Calculated properties

| Crystal | System | Functional | Remark | Result |
|---|---|---|---|---|
| a Si dangling bond (backed by two C and one N) near the interface of nitrided SiO2 on 4H-SiC(11-20) | 0.6 Å into the 4H-SiC from interface 1, total charge 0, reaction: Si-H + HF → Si-F + H2 | RPBE | one path at one site in one model; not checked against measurements | initial-state energy E_IS referenced to the isolated neutral passivated dangling bond and HF(g) 0.67 eV; energy at the top of the reaction barrier, taking the isolated uncharged passivated site plus HF in vacuum as zero 1.78 eV; reaction energy at infinite separation of reactants and products -1.13 eV |
| Si dangling orbital (•Si≡Ge2O) in the near-interface region of HfO₂/SiO₂ on (001)-oriented Si₀.₇₅Ge₀.₂₅ strained to the Si lattice | 0.4 Å into the Si0.75Ge0.25 from interface 4, the lower (001) face of Si0.75Ge0.25 against SiO2, total charge 0, reaction: Si-H + HF → Si-F + H2 | r²SCAN+rVV10 | one path at one site in one model; not checked against measurements | initial-state energy E_IS referenced to the isolated neutral passivated dangling bond and HF(g) -1.00 eV; energy at the top of the reaction barrier, taking the isolated uncharged passivated site plus HF in vacuum as zero 0.95 eV; reaction energy at infinite separation of reactants and products -1.41 eV |
| Si DB backed by three O atoms near the Si₀.₇₅Ge₀.₂₅(001)/SiO₂ interface, Si₀.₇₅Ge₀.₂₅ strained to Si | 3.6 Å into the amorphous SiO2 from interface 2, total charge 0, reaction: Si-H + HF → Si-F + H2 | DFT (r2SCAN) | one path at one site in one model; not checked against measurements | initial-state energy E_IS referenced to the isolated neutral passivated dangling bond and HF(g) -0.45 eV; energy at the top of the reaction barrier, taking the isolated uncharged passivated site plus HF in vacuum as zero 1.16 eV; reaction energy at infinite separation of reactants and products -1.48 eV |
| dangling bond of O3≡Ge• type near the Ge(001)/GeO₂ interface | 3.7 Å into the amorphous GeO2 from interface 2, total charge 0, reaction: Ge-H + HF → Ge-F + H2 | HISS | one path at one site in one model; not checked against measurements | initial-state energy E_IS referenced to the isolated neutral passivated dangling bond and HF(g) -0.30 eV; energy at the top of the reaction barrier, taking the isolated uncharged passivated site plus HF in vacuum as zero 1.70 eV; final-state energy E_FS measured from the neutral passivated site and gas-phase HF at infinite separation -0.25 eV; reaction energy at infinite separation of reactants and products -0.23 eV |
| Ga DB (As_2O back-bonded) near Al₂O₃/GaAs(001) with Ga termination | 0.8 Å into the GaAs from interface 1, the upper cation-terminated (001) face of GaAs against Al2O3, total charge 0, reaction: Ga-H + HF → Ga-F + H2 | RPBE | one path at one site in one model; the start is hardly a minimum; not checked against measurements | initial-state energy E_IS referenced to the isolated neutral passivated dangling bond and HF(g) 1.43 eV |
| a Si dangling bond (backed by two Si and one O) near the interface of HfO2/SiO2 on Si(001) | 0.5 Å into the Si from interface 4, the lower (001) face of Si against SiO2, total charge 0, reaction: among the atoms of Si-H + HF, a step that breaks Si-H, O-H and Hf-F and forms Si-F, Hf-H and H-H | RPBE | one path at one site in one model; the start differs between HSE06 and r2SCAN; not checked against measurements | initial-state energy E_IS referenced to the isolated neutral passivated dangling bond and HF(g) -0.17 eV |